Simulation summary

Formula & Space group & System & Method & Remark & Result \\
\hline
cesium neodymium niobium oxide CsNdNb$_2$O$_7$ & Pmc2$_1$, No. 26 & - & r2SCAN & - & ω$_{LO}$,max 942 cm-1 \\
BaBiNbO6 & P-31c, no. 163 & - & r2SCAN & has imaginary modes & most negative phonon frequency -28 cm-1; max. phonon frequency 694 cm-1 \\
MgCdTeSe & I2$_1$2$_1$2$_1$, No. 24 & hole-type charge carriers & HSE06 with spin–orbit coupling & - & maximum power factor divided by relaxation time at 300 K 10 ×10¹⁰ W/(m K² s); maximum power factor divided by relaxation time at 600 K 33 ×10¹⁰ W/(m K² s); maximum power factor divided by relaxation time at 900 K 52 ×10¹⁰ W/(m K² s) \\
Fe(TeO$_3$)F & P2$_1$/c, No. 14 & - & r2SCAN+U & - & E_above_hull 0.0 meV per atom; crystallographic density D$_x$ 5.15 g/cc; formation energy with SOC -1.672 eV/atom \\
Sb$_2$TeSe$_2$ & R3m, No. 160 & CB electrons & r2SCAN with spin–orbit coupling & The undoped crystal's own electrons and holes change the coefficient by 10 μV/K or more up to 10¹⁹ per cm³ at 600 K and up to 10¹⁹ at 900 K, and the second set's often at heavier doping and lower temperature too. Those values, of which some even have their sign reversed, hang on the gap, and on giving electrons and holes the same relaxation time. r2SCAN usually makes a gap too narrow. HSE06 gives these bands a gap of 0.32 eV & S (600 K, doping 1e+18 cm⁻³) -31 μV/K; S (600 K, doping 1e+19 cm⁻³) -202 μV/K; S (600 K, doping 1e+20 cm⁻³) -111 μV/K \\
LiGaSi & F-43m & holes & r2SCAN with spin–orbit coupling & The undoped crystal's own electrons and holes change the coefficient by 10 μV/K or more up to 10¹⁹ per cm³ at 600 K and up to 10²⁰ at 900 K, and the second set's often at heavier doping and lower temperature too. Those values hang on the gap, and on giving electrons and holes the same relaxation time. r2SCAN usually makes a gap too narrow. HSE06 gives these bands a gap of 0.54 eV & maximum power factor divided by relaxation time at 300 K 16 ×10¹⁰ W/(m K² s); maximum power factor divided by relaxation time at 600 K 43 ×10¹⁰ W/(m K² s); maximum power factor divided by relaxation time at 900 K 72 ×10¹⁰ W/(m K² s) \\
BaMgPF & P4/nmm, No. 129 & at a temperature of 600 K & r2SCAN & - & κ-weighted median phonon group velocity for transport along the most conductive direction 1.7 km s⁻¹; median relaxation time of heat-carrying phonons along the highest-κ direction 3.3 ps \\
cadmium zinc oxide Cd$_3$ZnO$_4$ & Pmn2$_1$, No. 31 & CB electrons & r2SCAN with spin–orbit coupling & The undoped crystal's own electrons and holes change the coefficient by 10 μV/K or more up to 10¹⁸ per cm³ at 600 K and up to 10¹⁹ at 900 K, and the second set's often at heavier doping and lower temperature too. Those values hang on the gap, and on giving electrons and holes the same relaxation time. r2SCAN usually makes a gap too narrow. HSE06 gives these bands a gap of 1.29 eV & S (900 K, doping 1e+18 cm⁻³) -141 μV/K; S (900 K, doping 1e+19 cm⁻³) -142 μV/K; S (900 K, doping 1e+20 cm⁻³) -74 μV/K \\
zinc bromide ZnBr$_2$ & I4$_1$/acd, No. 142 & - & r2SCAN+rVV10 & - & vibrational Helmholtz free energy at 50 K 21 meV per atom; vibrational Helmholtz free energy at 100 K 14 meV per atom; vibrational Helmholtz free energy at 200 K -14 meV per atom; vibrational Helmholtz free energy at 298 K -54 meV per atom; vibrational Helmholtz free energy at 600 K -220 meV per atom; vibrational Helmholtz free energy at 1000 K -499 meV per atom \\
Sm$_2$O$_2$S & P$\bar{3}$m1, No. 164 & - & r2SCAN & - & average on-site force constant of Sm 213 N/m; average on-site force constant of O 160 N/m; average on-site force constant of S 110 N/m \\
Lu(CH$_3$ON)$_2$(HCO$_2$)$_3$ & C2, No. 5 & - & HSE06 & - & high-frequency dielectric constant 2.51; refractive index 1.59; birefringence Δn 0.043; below-bandgap Fresnel reflectance 0.051; clamped-ion polarisability 19.2 Å³ per formula unit \\
Ca3Al3NbSi2O14 & P321 & - & r2SCAN & - & ω$_{LO}$,max 1053 cm-1 \\
platinum tin selenide PtSnSe$_4$ & C2/m, No. 12 & - & r2SCAN+rVV10 & - & vibrational Helmholtz free energy at 50 K 28 meV per atom; vibrational Helmholtz free energy at 100 K 24 meV per atom; vibrational Helmholtz free energy at 200 K 4 meV per atom; vibrational Helmholtz free energy at 298 K -28 meV per atom; vibrational Helmholtz free energy at 600 K -167 meV per atom; vibrational Helmholtz free energy at 1000 K -412 meV per atom \\
scandium cobalt carbide ScCo$_3$C & Pm$\bar{3}$m, No. 221 & - & r2SCAN & without LO-TO splitting & top zone-centre optical mode 614 cm-1 \\
Ba$_3$LaRuIrO$_9$ & P6$_3$mc, No. 186 & at a temperature of 300 K & r2SCAN & - & lattice thermal conductivity 1.0 W/m-K; κ$_{lat}$ without phonon-isotope scattering 1.0 W/m-K; κ$_L$ at 100 nm grain size 0.96 W/m-K; lattice component of thermal diffusivity 0.45 mm²/s; constant-volume heat capacity 2.24 MJ/(m³ K); mode-heat-capacity-weighted average anharmonic linewidth as a percentage of frequency 4.3 \\
CaC$_2$S$_2$O$_6$F$_6$ & R$\bar{3}$, No. 148 & - & r2SCAN and r2SCAN+rVV10 & - & ε(0) 4 \\